Simulation summary

Calculations on the (100) surface of intermetallic Ta2PtPd4 [C2/m, #12] (t_film = 8.9 Å) with r2SCAN+rVV10+SOC yield a density of states within about 0.2 eV of the Fermi level of 0.631 states/eV per atom.

With DFT-r2SCAN, we obtain for the (010) surface of Hf2ZrTiN2 (hafnium zirconium titanium nitride) [Amm2, #38] (t_film = 15.0 Å) a density of states within about 0.2 eV of the Fermi level of 0.660 states/eV per atom.